Calculated properties

r²SCAN+rVV10 predicts that Zn-substituted wurtzite Al0.75Sc0.25N, 12.5% on cation sites, with 4.17% of N sites vacant to compensate (stress-free, one quasi-random Al30Sc12Zn6N46 cell, single domain) (remark: this method missed its lab check) has a piezoelectric constant d33 of 19.3 pm/V, a piezoelectric constant d31 of -6.8 pm/V, a piezoelectric constant d15 of -2.7 pm/V and a piezoelectric constant d33,f of a clamped film (along c) of 11.65 pm/V. r²SCAN+rVV10 predicts that polar orthorhombic (Pca21) ZrO2 with N on 3.12% of the anion sites and H on 3.12% of the anion sites (stress-free, Zr32O60N2H2 cell, single domain, axis 1 the long one and 3 along the polarization as counted from fluorite) (remark: not checked against measurements) has a piezoelectric constant d33 of -1.5 pm/V, a piezoelectric constant d31 of -2.2 pm/V, a piezoelectric constant d32 of -3.2 pm/V, a piezoelectric constant d15 of -2.5 pm/V, a piezoelectric constant d24 of 8.0 pm/V and a piezoelectric constant d33,f of a clamped film (along c) of -3.19 pm/V.